Calculated properties

Task: estimate the r2SCAN meta-GGA result for Hf7Si (#229).
Answer: formation energy 0.05 eV atom⁻¹

Task: estimate the r2SCAN+U result for TiV2O6 (#58).
Answer: max. atomic moment 0.81 Bohr magnetons, volume magnetization μ_0M 0.00 T and energetic preference for ferromagnetism over the lowest-lying alternative ordering -2 meV per magnetic atom

Task: estimate the r2SCAN meta-GGA result for Ti2CoPd5 (#139).
Answer: net magnetic moment μ 0.08 Bohr magnetons per atom

Q: What does r2SCAN meta-GGA give for Ir3Cu5 (#85)?
A: The density is 14.48 g/cm3, the energy above the lowest-energy combination of other phases is 143 meV atom⁻¹, the atomization energy per atom is 4.96 eV atom⁻¹ and the N(E_F) is 0.52 per eV per atom.

Q: What does r2SCAN meta-GGA give for Ti4FeCo (#216)?
A: The max. atomic moment is 2.19 Bohr magnetons, the volume magnetization μ_0M is 0.03 T, the magnitude of the spin polarisation of the Fermi-level density of states is 3 % and the energetic preference for ferromagnetism over the lowest-lying alternative ordering is 13 meV per magnetic atom.

Task: estimate the a learned potential, on a structure that the potential relaxed and DFT didn't result for LiFeGaNbO6 (Pca21).
Answer: volume of the MLFF-optimized structure without DFT optimization 10.95 Å³/atom, MLIP formation energy (MLIP-relaxed structure, no DFT relaxation) -2.332 eV atom⁻¹ and MLP-predicted formation energy with respect to competing phases for a structure relaxed by the MLP only, without DFT 81 meV atom⁻¹

Task: estimate the r2SCAN+rVV10 result for Ti3Te7 (R-3m).
Answer: atomic volume 28.0 Å³/atom

Task: estimate the DD-r2SCANH with spin-orbit coupling result for RbPaS3 (#221).
Answer: energy by which the lowest direct gap exceeds the band gap with the DD-r2SCANH functional 0.00 eV

Task: estimate the r2SCAN meta-GGA result for YHf3N3 (#160).
Answer: atomic volume 14.1 Å³/atom

Q: What does r2SCAN meta-GGA give for a MnCo5Al6(100) slab (#65)?
A: The electron work function is 4.80 eV.

Q: What does r2SCAN meta-GGA give for Fe3GaSb2 (P6/mmm)?
A: The atomic volume is 17.7 Å³/atom.

Q: What does HSE06 fit to orders, Monte Carlo give for FeRuO4 (#109) (couplings: orders-hse06, transition: Néel, kelvin: 300) (remark: classical, and 604 K with the quantum factor)?
A: The Néel temperature from HSE06 energy mapping is 395 K.